Calculated properties

Formula & Space group & Case & Method & Largest moment of an atom by r2SCAN+U+V [μB] \\
\hline
Rb$_2$MnPdF$_6$ & Fm$\bar{3}$m, cubic & element: Pd & r2SCAN+U+V (U and V by linear response) & 4.21 \\
CsMnCl$_4$ & R$\bar{3}$, rhombohedral & element: Mn & r2SCAN+U+V (U and V by linear response) & 4.03 \\
Cs$_2$CoF$_6$ & Fm$\bar{3}$m, cubic & element: Co & r2SCAN+U+V (U and V by linear response) & 0.91 \\
TlBiCu2O4 & Imm2 & element: Cu & r2SCAN+U+V (U and V by linear response) & 0.72 \\
MnFeBr$_4$ & P2$_1$2$_1$2, orthorhombic & element: Fe & r2SCAN+U+V (U and V by linear response) & 4.61 \\
CuNiBr$_4$ & Pc, monoclinic & element: Cu & r2SCAN+U+V (U and V by linear response) & 1.71 \\
NiCoF$_6$ & P2$_1$/c, monoclinic & element: Ni & r2SCAN+U+V (U and V by linear response) & 3.16 \\
Co$_3$F$_8$ & P$\bar{1}$, triclinic & element: Co & r2SCAN+U+V (U and V by linear response) & 3.13 \\
Co2SiO4 & Fd-3m & element: Co & r2SCAN+U+V (U and V by linear response) & 2.65 \\
Mn2OCl2 & Fddd & element: Mn & r2SCAN+U+V (U and V by linear response) & 4.14 \\
FeB2O3F2 & Cm & element: Fe & r2SCAN+U+V (U and V by linear response) & 3.47 \\
Ni$_2$Mn$_3$F$_{10}$ & C2/m, monoclinic & element: Mn & r2SCAN+U+V (U and V by linear response) & 4.29 \\
Rb2NaCrF6 & Fm-3m & element: Cr & r2SCAN+U+V (U and V by linear response) & 2.41 \\
AlCrVS4 & Pmc21 & element: Cr & r2SCAN+U+V (U and V by linear response) & 3.06 \\
Cs$_2$MnF$_5$ & P4/mmm, tetragonal & element: Mn & r2SCAN+U+V (U and V by linear response) & 3.29 \\
NaCuNiF$_6$ & Pc, monoclinic & element: Cu & r2SCAN+U+V (U and V by linear response) & 1.75 \\
FeS$_2$O$_6$F$_2$ & P$\bar{1}$, triclinic & element: Fe & r2SCAN+U+V (U and V by linear response) & 3.54 \\
VReF$_6$ & R$\bar{3}$, rhombohedral & element: V & r2SCAN+U+V (U and V by linear response) & 2.29 \\
HgCr2S4 & Fd-3m & element: Cr & r2SCAN+U+V (U and V by linear response) & 3.08 \\
perovskite RbMnF$_3$ & Pm$\bar{3}$m, cubic & element: Mn & r2SCAN+U+V (U and V by linear response) & 4.28 \\
NaMnF$_5$ & Immm, orthorhombic & element: Mn & r2SCAN+U+V (U and V by linear response) & 2.44 \\
LiMnCrF$_6$ & P4$_2$nm, tetragonal & element: Mn & r2SCAN+U+V (U and V by linear response) & 4.26 \\
FeO(OH) & Cmc2$_1$, orthorhombic & element: Fe & r2SCAN+U+V (U and V by linear response) & 3.94 \\
Li$_2$Mg$_2$V$_3$F$_{12}$ & P$\bar{3}$1m, trigonal & element: V & r2SCAN+U+V (U and V by linear response) & 2.32 \\